First-principles data

Crystal, Symmetry, Functional, "Relative spread of the superconducting gap over the Fermi surface (r2SCAN, with any SOC correction) [%]", "Clean-limit London penetration depth (r2SCAN, with any spin-orbit correction) [nm]", "r2SCAN superconducting coherence length in the clean limit, including any spin-orbit correction [nm]", "Product λ⟨ω²⟩ of EPC constant and mean square phonon frequency in r2SCAN, with any SOC correction [meV²]", "Logarithmic average phonon frequency ω_log in r2SCAN, including any spin-orbit correction [meV]"
Ti6O, P-31c, r2SCAN, 122, 110, 228, 236, 16.4